1. Si-terminated IrSi(011) surface with one Si atom at 1.5 Å depth replaced by Rh, b < a < c setting: BEEF-vdW on rescaled rev-vdW-DF2 geometries (remark: the same calculation in rev-vdW-DF2 missed its lab check on pure metals; a whole plane shifted sideways, so it may depend on the slab's size; reference state: a whole plane shifted sideways, so it may depend on the slab's size) segregation energy relative to the equivalent site 4.5 Å below the surface (negative if this site is favored) -0.50 eV
2. monoclinic hafnium(IV) oxide (#14), substitutional S impurity at the O site adjacent to a substitutional Sr impurity at the Hf site, most stable configuration of each charge state: HSE (remark: not checked against measurements) relaxation volume in charge state +2 with the Fermi level at the valence band maximum 17.6 Å3, relaxation volume in charge state +2 with the Fermi level at the conduction band minimum 17.7 Å3, gradient of formation energy against tensile biaxial strain, (001) plane, charge +2, p-type limit (EF at VBM) -376 meV/%, formation energy change per unit tensile strain under [100] uniaxial stress, q = +2, EF at the valence band maximum -120 meV/%
3. P substituting for Si at the coincidence interface of C54 TiSi2(001) with Ti-terminated TiN(111), one solute atom in 1.38 nm², cells matched 7:19 at the surfaces, in-plane twist 4.2°, TiN strains -3.1% and -3.6%, abc setting ordered shortest to longest: r²SCAN (remark: not checked against measurements; an idealized interface, with no sites tried inside the TiN; may not be fully relaxed; the host has moments that may be an artifact; the interface was relaxed in a higher electronic state) E_seg,min (from a substitutional site in bulk TiSi2, negative if bound) -0.62 eV
4. o-Hf0.5Zr0.5O2(100)/a-SiO2 heterostructure, Si atom (bonded to 3 O at 1.62 to 1.63 Å and 1 Si at 2.40 Å; 1.2 Å from the defect's centre; 2.9 Å into the amorphous SiO2 from the interface) at an O vacancy (charge 0; 1.9 Å into the amorphous SiO2 from the interface) in a stack: HSE06 ΔSCF (remark: atoms' shifts narrowly missed their lab check; one small model of the interface; the alloy is an ordered stand-in; the frozen core made Si's shifts 12% too large in test molecules) Si 2p CLS vs. mean BE inside defect-free a-SiO2 -0.61 eV
5. amorphous In-Ga oxide (In:Ga = 1:1), In atom (bonded to 5 O at 2.07 to 2.25 Å) (the lower in coupling of 2 such), defect-free, quenched sample 8: LAK on r2SCAN geometries (remark: such values missed their lab check, which had only other elements; a learned potential made the glass; the sign means little, as η is near 1) ¹¹⁵In NQCC (C_Q) 257 MHz
6. flat-held layered hexagonal GaN containing P substituents on 4.17% of anion sites, Ga48P2N46 periodic cell, no epitaxial constraint, relaxed lattice: DFT-LDA (remark: not checked against measurements) ΔE relative to wurtzite 505.2 meV per formula unit
7. NH2O⁻-induced Si–Si cleavage of SiH2F-SiH3 in water (cluster model for Si), associative attack at 1 molar etchant, with 3 more water molecules included explicitly: PBE0-D3(BJ)/SMD//B3LYP-D4 (remark: this method missed its lab check; the change with temperature is unreliable; rough, as its top isn't a saddle) log10 k (Eyring, per bond, k in s⁻¹, 80 °C, 1 M etchant) 2.1
8. SiH2I2 adsorbed on the Si-terminated (110) face of Mo3Si after preadsorption of 3.0 CO species per nm², cell cross-section 1.35 nm^2: rev-vdW-DF2 (remark: it may split as it lands) net atoms-in-molecules (AIM) charge of the adsorbate -0.40 e, work-function difference between the surface with and without the adsorbate -0.03 eV, highest harmonic wavenumber of the adsorbate 1481 cm^-1
9. amorphous SiO2 with 4.1 OH per nm², band of the Si-O stretch of OH bonded to Si (2 modes per cell) at the reacting site after the step O-H* + Si(nPr)(OMe)3 → O-Si(nPr)(OMe)2* + MeOH, 1.5 nm² cell: r2SCAN+rVV10 (remark: one small patch, and a learned potential made the glass; the product may have lower forms) average bond length for the stretching mode 1.613 Å, Cartesian IFC between the bonded atoms in the bond direction 28.1 eV/Å²
10. a-In–Ga–Zn–O with cation ratio In:Ga:Zn = 1:3:2, O atom (neighbours Ga at 1.82 Å (which has 3 O), Ga at 1.89 Å (4 O), Zn at 2.00 Å (3 O); 2.74 Å from the defect) with the most spin in its sphere at an O vacancy with one H 4.2 Å away (charge 0; as H on metal; the missing O was bonded to 2 In and 1 Ga; the metals nearest to the vacant site are Ga at 1.9 Å, Zn at 1.9 Å, Zn at 2.3 Å, In at 3.1 Å and Ga at 3.8 Å): LAK on r2SCAN geometries (remark: a learned potential made the glass; this form is never the stable one in HSE06) Ns↑ − Ns↓ in the atom's PAW sphere 0.008 electrons, atomic p spin population (PAW sphere) 0.103 electrons
11. N2H4 decomposition (N2H4* → 2 NH2*) on Ru(10-15) predosed with 1.8 EtCp per nm², cell cross-section 1.69 nm^2: harmonic transition-state theory on r2SCAN+rVV10//rev-vdW-DF2 (remark: the same calculation in rev-vdW-DF2 missed its lab check on clean surfaces' barriers) log10(k1/s⁻¹), forward step, T = 200 °C 11.4, log10(k1/s⁻¹), forward step, T = 300 °C 11.8, log10(k1/s⁻¹), forward step, T = 400 °C 12.0, log10 of the reverse rate constant in s⁻¹ at 300 °C, per site at unit coverages -14.5
12. isolated NO molecule on an unsupported 1H-MoS2 monolayer containing a vacancy of one Mo together with all six of its S neighbours: rev-vdW-DF2 on r2SCAN+rVV10 geometries (remark: r2SCAN+rVV10 missed its lab check on the few such cases measured; the molecule can also react with the sheet) adsorption energy at the physisorption minimum (negative for binding) -0.192 eV
13. gas-phase ligand exchange AlH(CH3CH(CH3)O)(CH3) + BH3 → AlH2(CH3CH(CH3)O) + BH2CH3: collision-limit rate theory on r2SCAN-D4//ωB97X-D3(BJ) (remark: not checked against measurements; no saddle was found, and the real rate may be far lower; the pair may be trapped as a complex) upper limit to log₁₀ k at 100 °C (high-pressure limit, k in cm³ molecule⁻¹ s⁻¹) -9.2, upper limit to log₁₀ k at 200 °C (high-pressure limit, k in cm³ molecule⁻¹ s⁻¹) -9.2, upper limit to log₁₀ k at 300 °C (high-pressure limit, k in cm³ molecule⁻¹ s⁻¹) -9.1, upper limit to log₁₀ k at 400 °C (high-pressure limit, k in cm³ molecule⁻¹ s⁻¹) -9.1
14. hexagonal lanthanum sesquioxide (#164), substitutional N impurity at the O site adjacent to a substitutional Si impurity at the La site, charge +2, at a 4-fold site of O, C1 symmetry, local vibrational mode: the 5th highest of 5, shared by the defect's N and Si: r²SCAN (remark: its lab check passed, but had no case like this) isotopic shift Δν in the harmonic approximation (³⁰Si relative to ²⁸Si at the Si atom of the defect) -3.2 cm^-1, harmonic ¹⁴N → ¹⁵N isotope shift for the defect N atom -11.4 cm^-1, harmonic wavenumber shift Δν for ¹⁸O-for-¹⁶O substitution at one oxygen atom 1.53 Å from the defect's nitrogen -10.9 cm^-1
15. β-gallium sesquioxide (#12), substitutional In impurity at the Ga site adjacent to a substitutional Si impurity at the Ga site, charge +1, at a 6-fold site of Ga and a 4-fold site of Ga, C1 symmetry, local vibrational mode: the highest of 4, mainly a stretch of O-Si: r²SCAN (remark: its lab check passed, but had no case like this) isotopic shift Δν in the harmonic approximation (³⁰Si relative to ²⁸Si at the Si atom of the defect) -10.9 cm^-1, harmonic wavenumber shift Δν for ¹⁸O-for-¹⁶O substitution at one oxygen atom 1.64 Å from the defect's silicon -22.3 cm^-1
16. perovskite BaZrO3 with 1 N for O and 1 F for O in 8 formula units, lowest arrangement found, stress-free, space group Pmm2, pseudocubic axes a ≤ b ≤ c: PBEsol on r2SCAN+rVV10 geometries (remark: not checked against measurements; its symmetry isn't settled) avg. Ba Born effective charge (BEC, aa component) 2.73 e, mean Born charge of barium in the b direction 2.75 e, mean Born effective charge Z*cc of Ba 2.75 e, avg. Zr Born effective charge (BEC, aa component) 6.00 e, mean Born charge of zirconium in the b direction 6.00 e, mean Born effective charge Z*cc of Zr 5.86 e
17. one adsorbed In atom on an Nb(110) substrate: r2SCAN+rVV10 (remark: this method missed its lab check on metal adatoms) adsorption energy relative to the free atom (negative = bound) -3.014 eV
18. amorphous In-Ga-Zn oxide (In:Ga:Zn = 2:3:1), O atom (bonded to 1 In and 2 Ga; 2.84 Å from the defect) at an O vacancy holding one H (charge -1; as H on metal; the missing O was bonded to 1 In, 2 Ga and 1 Zn; nearest metals Ga at 1.6 Å, Ga at 1.8 Å, Zn at 2.5 Å, In at 2.8 Å and Ga at 3.3 Å): r²SCAN (remark: such values missed their lab check; a learned potential made the glass; metals trap two of the electrons, and in HSE06 such forms are almost never as stable as charge +1) ¹⁷O C_Q 5.02 MHz, asymmetry parameter of the nuclear quadrupole interaction 0.43
19. reaction Rh(CH2CHCHCH2)(Cp)* → Rh(CH2CHCHCH2)* + (Cp)* on Rh(111) precovered with 10.2 O per nm², cell cross-section 1.57 nm^2: harmonic transition-state theory on r2SCAN+rVV10//rev-vdW-DF2 (remark: the same calculation in rev-vdW-DF2 missed its lab check on clean surfaces' barriers; the saddle has no imaginary mode on a rigid slab; the slab's lower magnetic state isn't used; may be too fast, as any rise to the separated fragments isn't counted) log10 of the reactive sticking coefficient at 300 °C, neglecting site blocking by the layer 0.0
20. amorphous Ga-Zn oxide (Ga:Zn = 1:1), O atom (bonded to 2 Ga and 1 Zn at 1.82 to 1.96 Å) (the higher in coupling of 2 such), defect-free, quenched sample 4: LAK on r2SCAN geometries (remark: such values missed their lab check; a learned potential made the glass) ¹⁷O C_Q 5.46 MHz
21. SiH4* on Si-terminated RhSi(011) (MnP prototype, b < a < c) at a preadsorbed Si coverage of 12.6 nm⁻², cell cross-section 1.58 nm^2: rev-vdW-DF2 (remark: this method missed its lab check on clean surfaces; the search may have missed a lower arrangement of the layer; it binds differently on the clean surface) shift in adsorption energy vs. the clean surface (positive if weaker) 0.15 eV
22. gaseous NbCl5(NHMe2)⁻, doublet, anion of: pentachloro(dimethylamine)niobium: ωB97X-D3(BJ) zero-point vibrational energy 2.796 eV
23. migration of F atoms through the bulk tungsten lattice: GGA-PBEsol (remark: the same calculation in r2SCAN missed its lab check) Ea (diffusion, incl. any defect formation) 1.04 eV
24. GaN (gallium mononitride), Ta interstitial defect, net spin moment: 1 μB for charge +4, 0 μB for charge +3, metastable defect configuration for charge +4: HISS (remark: the same atoms are lower as another defect; an unsure charge correction; such values missed their lab check) E(q = +4, Req of q = +3) − E(q = +4, Req of q = +4) 0.78 eV, mean number of phonons emitted (Huang–Rhys factor) on relaxing in charge state +4 from the charge +3 geometry 24, effective vibrational quantum ħΩ at charge +4 along the generalized coordinate Q between charge states +4 and +3 28 meV, E(q = +3, Req of q = +4) − E(q = +3, Req of q = +3) 0.84 eV, mean number of phonons emitted (Huang–Rhys factor) on relaxing in charge state +3 from the charge +4 geometry 26, effective vibrational quantum ħΩ at charge +3 along the generalized coordinate Q between charge states +4 and +3 29 meV
25. surface step Si2H6* + Br* → SiH3SiH2* + HBr* on the Si-terminated (112) surface of tetragonal WSi2 with 6.4 pre-adsorbed Br per nm², cell cross-section 1.24 nm^2: harmonic transition-state theory on rev-vdW-DF2 (remark: this method missed its lab check on clean surfaces' barriers; the surface itself rearranges; the layer rearranges into a higher form than its reference, and a lower one may exist; the layer has a lower arrangement that the search missed) base-10 logarithm of the per-site forward rate constant in s⁻¹ at 200 °C and unit coverages -8.9, base-10 logarithm of the per-site forward rate constant in s⁻¹ at 300 °C and unit coverages -5.2, base-10 logarithm of the per-site forward rate constant in s⁻¹ at 400 °C and unit coverages -2.6
26. amorphous In-Ga-Zn oxide (In:Ga:Zn = 2:1:3), O atom (bonded to 1 In and 3 Zn; 3.48 Å from the defect) at an O vacancy with one H 2.6 Å away (charge -1; as H on metal; the missing O was bonded to 3 In and 1 Zn; the metals nearest to the vacant site are In at 1.8 Å, Zn at 2.3 Å, In at 2.3 Å, In at 2.6 Å and Zn at 2.8 Å): r²SCAN (remark: not checked against measurements; a learned potential made the glass; it may ionize in a larger cell; metals trap two of the electrons, and in HSE06 such forms are almost never as stable as charge +1; without the cell's charged background, about 0.2 eV higher per unit of positive charge; with the core hole its sign may differ) initial-state oxygen 1s core-electron binding energy minus its mean value in the film without defects 0.52 eV, O 1s binding energy shift in the initial-state approximation, relative to the same atom without the defect -0.02 eV
27. the reaction CuO(cod)* → CuO* + cod* on Cu(111), cod: 1,5-cyclooctadiene: RPBE//rev-vdW-DF2 (remark: this method puts whole depositions too far uphill) ΔE_rxn (species adsorbed separately) 1.11 eV
28. GaAs (gallium monoarsenide), Ga-on-As antisite defect adjacent to a substitutional S impurity at the As site, in the q = -1 charge state: r²SCAN (remark: such values missed their lab check; one k-point can split like atoms by about 0.3 eV) initial-state As 3d core-level binding-energy shift relative to the perfect crystal, averaged over 2 atoms 3.4 Å from the defect center -0.26 eV, arsenic 3d initial-state core-level shift (CLS) in binding energy with respect to the pristine crystal, for the one atom with the lower value among 2 inequivalent types 5.3 Å from the center of the defect -0.37 eV, mean As 3d BE shift vs. defect-free bulk in the initial-state approximation (4 atoms 5.3 Å from the defect centre, higher-valued of 2 groups at this distance) -0.04 eV, initial-state As 3d core-level binding-energy shift relative to the perfect crystal, averaged over 2 atoms 5.4 Å from the defect center -0.37 eV, ΔEB(As 3d) w.r.t. perfect bulk (initial-state approx., 1 atom, 6.0 Å from defect center) -0.03 eV
29. N3Ta4 (#139), H trapped at a vacancy of N, energetically most favorable N site, H adjacent to 6 Ta: r²SCAN smallest ħω of the three localized H modes in a rigid host lattice 96 meV, second-lowest of the three local vibrational mode energies of H (host atoms fixed) 96 meV, highest vibrational mode energy ħω of H (host atoms fixed) 154 meV
30. beta-trisilicon tetranitride (#176), substitutional Ti impurity at the Si site adjacent to the N vacancy, most stable configuration of each charge state: HSE (remark: not checked against measurements) variation in defect formation energy with Fermi level at the top of the valence band, charge state -1, isotropic volume change of -1.5% 70 meV, variation in defect formation energy with Fermi level at the top of the valence band, charge state -1, isotropic volume change of +1.5% -82 meV, change in defect formation energy at -2% biaxial strain in the (001) plane for charge state -1, with the Fermi level at the VBM 43 meV, change in defect formation energy at +2% biaxial strain in the (001) plane for charge state -1, with the Fermi level at the VBM -214 meV, ΔE_form (-1% strain, uniaxial stress ∥ [100], q = -1, EF at VBM, most stable orientation) -30 meV, ΔE_form (+1% strain, uniaxial stress ∥ [100], q = -1, EF at VBM, most stable orientation) -105 meV
31. monoclinic ZrO2 (P21/c), Ge on Zr's site next to Nb on Zr's site, charge 0, spin 1/2, about C1 symmetry, nucleus: O with 1 Nb at 2.07 Å and 2 Zr at 2.11 to 2.20 Å, 2.6 Å from the atom with the most spin: PBEsol on HSE06 geometries (remark: this charge is never the stable one) isotropic ¹⁷O HFCC -41.7 MHz, electron–nuclear dipolar coupling constant T for ¹⁷O (A∥ = A_iso + 2T) -6.88 MHz, e²qQ/h for ¹⁷O -1.18 MHz, ∫(ρ↑ − ρ↓) dV over the atom's Voronoi cell 0.060 electrons
32. Cu at the Σ3 (112)[1-10] symmetric tilt grain boundary in fcc Al, substituting for Al, 2.56 solute atoms per nm²: r2SCAN + Landauer transport (remark: this method missed its lab check on pure metals' clean boundaries; the solute changed the boundary's structure; may not be converged) excess specific resistance relative to the clean boundary 0 fΩ m², specific resistance 0.339 fΩ m², mean probability of electron backscattering at the interface 32.4 %, Landauer G/A 0.9562 ×10¹⁵ S/m²